Crystal	Space group	Theory	Conduction-band effective mass [m0]
Ag3Zr2F14	P-1	r²SCAN	4.90
K4CrO4	P-1	r2SCAN+U	1.10
PuBr4 (plutonium tetrabromide)	C2/c, #15	r2SCAN+rVV10	14.00
C12H11N3O3	P-1, #2	r2SCAN+rVV10	5.00
TlYVCl6	P-31c, #163	r2SCAN+U+rVV10	3.00
Ba2SiP2	P21/c, #14	r2SCAN+rVV10	0.47
alpha-pentalithium gallate	-	r²SCAN	0.57
Rb4PbO3	Pbca	r²SCAN	0.93
Li3Pb2PaS6	C2/m, #12	r²SCAN	42.00
Cs2HgF4	I4/mmm, #139	r²SCAN	0.64
K2HgAcF8	P-1, #2	r²SCAN	26.00
Ba2Ho(BO3)2Cl	P21/m, #11	r²SCAN	1.00
Zn2SnF6	P-31m, #162	r²SCAN	0.57
PbGe2O6	P-31m	r²SCAN	0.16
Ba6PdSe5	C2/m, #12	r2SCAN+rVV10	1.60
C12H20Cl2PdS2	P-1, #2	r2SCAN+rVV10	2.80
Rb3CeDy2S6	C2/m, #12	r2SCAN+rVV10	0.68
CsNdHgTe3	Cmcm	r2SCAN+rVV10	0.31
LiSn(CO3)(PO4)	P21/m, #11	r²SCAN	0.75
TlScI4	C2/m, #12	r2SCAN+rVV10	1.20
C12H17N3O2S	Pc	r2SCAN+rVV10	4.20
Tl2(SeO3)3	P21/c, #14	r2SCAN+rVV10	1.90
Cs2PtICl3	Amm2	r2SCAN+rVV10	0.85
Sr7CaTi8O24	Pm-3m	r²SCAN	0.69